DFT results

| crystal | case | functional | remark | energy relative to 0.75 perovskite SrTiO3 + 0.25 perovskite LaScO3 [meV per formula unit] |
|---|---|---|---|---|
| La/Sc co-doped SrTiO3 perovskite (2 La replacing Sr and 2 Sc replacing Ti per 8 f.u.) | one quasi-random cell, stress-free | r2SCAN+rVV10 | not checked against measurements | 59.1 |